formula	symmetry	system	method	remark	result
short-circuited Ir(111)/Hf0.5Zr0.5O2(111)/Ir(111) capacitor with the film in the ferroelectric Pca2_1 phase	-	6 cation planes thick, ordered alloy, fcc Ir strained to fit the film, abrupt single-domain model, polarization counted from cubic fluorite, with 1/2 H added for each outermost cation at its top interface, polarized away from the top interface, at the interface that the polarization points away from	r2SCAN+rVV10	not checked against measurements	z(outermost O) − z(outermost cations) in the film (z pointing outward) 1.12 Å
NH2* → NH* + H* on the Si-terminated Mo5Si3(110) surface	-	-	rev-vdW-DF2	not checked against measurements	ΔEr (each adsorbed species calculated separately) -0.20 eV
bare hexagonal La2O3(0001)	-	ordered monolayer of the amine C4H11N (R-NH2 → RNH2*, R = butyl), 4.99 molecules per nm², 2 per cell	rev-vdW-DF2	this kind of calculation missed its lab check	SAM thickness (uncoated surface's top atom to molecules' top atom, H atoms excluded) 5.7 Å
Ge	-	Bi(Ge)-As(Ge) associate, ground-state configuration in each charge state	r2SCAN	the pair may not be bound	(2+/0) thermodynamic transition level above the valence band edge 0.11 eV; pressure dependence of the (+2/0) level above EV, d(ET − EV)/dP -14 meV/GPa; pressure coefficient of the energy separation from the (+2/0) level up to the CBM 60 meV/GPa
the aqueous cleavage of the Si-N bond of Si(NH2)2(OH)-NHSiH3 (a cluster model of silicon nitride) by HF	-	1 further explicit water, etchant at 1 mol/L, associative path	DLPNO-CCSD(T)/CBS//B3LYP-D4 plus ωB97M-V/SMD solvation	this method missed its lab check; probably overstates the barrier, as another protonated group would leave first; ωB97M-V's Si-N barriers are far below those from measured etch rates	free energy of activation ΔG_act (25 °C, max. rise from reactants or any prior minimum) 78.2 kJ mol⁻¹; log10 of the Eyring rate constant per bond (s⁻¹) at 25 °C and 1 M etchant -0.9
wz-ZnS with a cation-site Cd concentration of 8.33%	-	stress-free, Zn44Cd4S48 SQS supercell, one configuration	HSE06	not checked against measurements	basal-plane static dielectric constant at fixed strain 8.17; ε∥(0) for E ∥ c at fixed strain 8.70; ε∞ perpendicular to c 5.08; high-frequency relative permittivity ε∞ along c 5.17
H/Si(001)-(2×1) (fully covered apart from the reacting sites)	-	band of the umbrella of GeH3 bonded to Ge (one mode per cell) at the reacting site after the step Ge2H6(g) → Ge2H5* + H* (at the two atoms of one dimer (bare Si and bare Si)), lateral cell size 2.4 nm²	rev-vdW-DF2	not checked against measurements; the product may have lower forms	out-of-plane IR intensity per cell 8.8 km/mol
GaAs	-	point defect Ti(i), net charge: +1, unpaired electrons: 3, free-carrier scattering omitted	PBEsol (partly with r2SCAN force constants) + T-matrix and Boltzmann transport	the same calculation in r2SCAN missed its lab check on dopants that give free carriers; the defect's scattering is probably a little low; leaves out scattering by the defect's spin or reorientation	κph (T = 300 K, n_def = 1 × 10¹⁷ cm⁻³) 35.9 W/(m·K); 300 K lattice thermal conductivity at a defect density of 1E18 cm-3 35.7 W/(m·K); κph (T = 300 K, n_def = 1 × 10¹⁹ cm⁻³) 33.7 W/(m·K); lattice thermal conductivity at 300 K for a defect concentration of 1 × 10²⁰ cm⁻³ 24.3 W/(m·K); κL at 300 K with 1 × 10²¹ defects/cm³ 11.6 W/(m·K)
amorphous indium gallium zinc oxide with an atomic ratio of In:Ga:Zn = 3:2:1	-	H atom (neighbours Zn at 1.53 Å (which has 3 O), Ga at 2.00 Å (3 O); nearest O at 2.44 and 2.62 Å) at an O vacancy holding two H (charge 0; as two H on metals; the missing O was bonded to 1 In, 1 Ga and 1 Zn; nearest metals Ga at 1.8 Å, Zn at 1.9 Å, In at 2.2 Å, Ga at 3.2 Å and Ga at 3.5 Å)	HSE06 on r2SCAN geometries	such values missed their lab check, which had only other elements; a learned potential made the glass	²H QCC (C_Q) 0.080 MHz; η (EFG) 0.20
gaseous BCl2(OH)	-	name: dichloro(hydroxy)borane	G0W0@ωB97X-D3(BJ)//ωB97X-D3(BJ)	-	vertical ionization energy from occupied level 7 (counted from the HOMO, degenerate levels as one) 15.9 eV; vertical ionization energy from occupied level 8 (counted from the HOMO, degenerate levels as one) 16.9 eV
a 3-atom Re cluster on bare WC(0001), ending in W	-	unreacted with the surface	PBEsol	the same calculation in r2SCAN+rVV10 missed its lab check	energy change on going from the flat-lying to the heaped or upright form 3.17 eV
amorphous oxide of In and Zn in the atomic ratio 1:2	-	Zn atom (bonded to 5 O at 1.94 to 2.15 Å), defect-free, melt-quenched sample 7	HSE06 on r2SCAN geometries	such values missed their lab check; a learned potential made the glass	C_Q (e²qQ/h) of ⁶⁷Zn -9.0 MHz
InGaZnO4	P2/m, no. 10	V(Zn)-Ga(Zn) associate, ordered cations, spin moment of 1 μB in the +2 charge state and 0 μB in the +1 charge state	HISS	one charge is never the lowest (negative U); such barriers missed their lab check, and real ones can be far lower	classical electron trapping barrier from configuration-coordinate potential energy curves, defect charge +2 before capture 0.09 eV; electron capture barrier from Marcus theory (initial charge state +2) 0.10 eV; classical hole capture barrier at charge +1 from the configuration coordinate diagram 0.00 eV; Marcus activation energy for hole capture by the defect in charge state +1 0.00 eV
reaction SiH3N(CH3)2* → SiH2N(CH3)2* + H* on Si-terminated PtSi(011) (axes b < a < c) precovered with 3.8 PF3 per nm²	-	simulation cell of 1.58 nm² in the surface plane	optB88-vdW//rev-vdW-DF2	the same calculation in rev-vdW-DF2 missed its lab check on clean surfaces' barriers; the layer rearranges into a lower form than its reference; counts from the reactant's rearranged layer	transition-state energy relative to the adsorbed reactant 0.96 eV
the reaction SiF3CH3* → CH3* + SiF3* on Si/Ti-terminated Ti5Si3(0001)	-	-	RPBE//rev-vdW-DF2	not checked against measurements; the program warned about an electronic state	ΔEr (each adsorbed species calculated separately) -0.78 eV
amorphous indium gallium zinc oxide with an atomic ratio of In:Ga:Zn = 1:3:6	-	O atom (bonded to 3 Zn; 3.21 Å from the defect) at an O vacancy holding two H (charge 0; as two H on metals; the missing O was bonded to 2 Ga and 1 Zn; nearest metals Ga at 1.8 Å, Ga at 1.9 Å, Zn at 2.5 Å, Ga at 2.6 Å and Zn at 3.2 Å)	r2SCAN	not checked against measurements; a learned potential made the glass; with the core hole its sign may differ	O 1s binding energy shift in the initial-state approximation, relative to the O mean in the pristine film -0.67 eV; O 1s BE shift (initial state only, same atom, defective minus pristine) -0.02 eV
F⁻-induced Si–Si bond scission in the silicon model cluster SiH(SiH3)2–SiH3 in water	-	extra explicit waters: 4, etchant: 1 M, mechanism: associative, path: alternative to the lowest found	LC-ωPBE-D3(BJ)/SMD//B3LYP-D4	this method missed its lab check	free energy of activation ΔG_act (25 °C, max. rise from reactants or any prior minimum) 134.8 kJ mol⁻¹
Ga vacancy near the interface of coherently strained Al0.5Ga0.5N on GaN(0001)	-	1.0-Å depth in Al0.5Ga0.5N relative to interface 2, where Al0.5Ga0.5N meets the (000-1) N-face of GaN, 4 bonds to N	r2SCAN	one site in one model; the same calculation in HSE06 missed its lab check	effective U for charge state -1 0.45 eV; effective U for charge state -2 0.33 eV
V at the coincidence interface of Mo(110) with β-Si3N4(0001)	-	one solute atom per 1.05 nm², matched at 15:2 surface cells, rotated by 19.5°, Si3N4 strained by 3.6% and 1.5%	r2SCAN	not checked against measurements; an idealized interface, with no sites tried inside the Si3N4; the fracture surfaces are metastable	surface segregation energy, substitutional solute in bulk Mo to the Mo fracture surface, negative if bound -0.05 eV
O2 adsorbate on Ir(211) with an existing adlayer of 1.6 C5H4Me per nm²	-	simulation cell of 1.82 nm² in the surface plane	rev-vdW-DF2	this method missed its lab check on clean surfaces; an adsorbed state may be short-lived	binding energy to the surface (negative if bound) -2.66 eV
aqueous reaction in which water splits the Si-O bond of the Hf-silicate cluster SiF3-OHf(OH)3	-	+3 explicit H2O, pure H2O, associative	ωB97M-V/SMD//B3LYP-D4	this method missed its lab check; the metal has fewer neighbors than in many solids, so may react far more easily than its film; the metal may hold too few waters; forms with a further bridge, which can be much lower, were left out	electronic part (gas phase) of the Gibbs activation barrier at 25 °C 30.6 kJ mol⁻¹; implicit-solvent correction to the activation free energy at 25 °C 12.6 kJ mol⁻¹; ΔZPVE term in ΔG‡ (25 °C) -1.4 kJ mol⁻¹; ΔH‡_thermal (25 °C, excl. ZPE) -2.9 kJ mol⁻¹; −TΔ‡S (25 °C) 6.2 kJ mol⁻¹
Si vacancy near the interface of a SiO2 layer on 4H-SiC(1-100)	-	4-fold C-coordinated site in 4H-SiC, 1.9 Å away from interface 1	HSE06	one site in one model	net magnetic moment (spin only) in charge state -1 3 Bohr magnetons; smallest C-C interatomic distance across the vacant site (charge state -1) 3.21 Å; largest atomic Hirshfeld spin population, on C, charge state -1 0.58 Bohr magnetons
the reaction Al(N(CH3)2)3* → Al(N(CH3)2)2* + N(CH3)2* on Al-terminated RuAl(100) precovered with 14.9 Al per nm²	-	1.61 nm² cell	harmonic transition-state theory on optB88-vdW//rev-vdW-DF2	the same calculation in rev-vdW-DF2 missed its lab check on clean surfaces' barriers; the layer is metastable; may be too fast, as any rise to the separated fragments isn't counted	log10 of the probability of reaction per surface impingement from the gas at 300 °C 0.0
ordered GeSe0.25S0.75	P-1, no. 2	point defect Na(i), ordered alloy, elemental reference states for all atomic chemical potentials	r2SCAN+rVV10 with HSE06 band edges	a lower state may be missing; not checked against measurements	defect formation energy with EF halfway between the VBM and CBM -0.01 eV; favoured charge state with the Fermi energy at the middle of the band gap 1 e